DFT results

We ran LAK on r2SCAN geometries on an O atom (bonded to 4 Zn; 2.98 Å from the defect) at an O vacancy holding two H (charge +2; as one H on metal and a hydroxyl; the missing O was bonded to 3 In and 1 Zn; nearest metals In at 2.0 Å, In at 2.3 Å, In at 2.4 Å, Zn at 2.4 Å and Zn at 3.0 Å) in InGaZnO₄ in the amorphous phase (remark: such values missed their lab check; a learned potential made the glass) and found that its ¹⁷O quadrupolar coupling constant C_Q is 3.31 MHz.